{"formula": "ordered Hg₀.₂₅Cd₀.₇₅Sb₀.₇₅As₀.₅P₀.₇₅", "sg": "P1", "xc": "DFT-HSE06", "computed VBM–CBM gap [eV]": 0.52}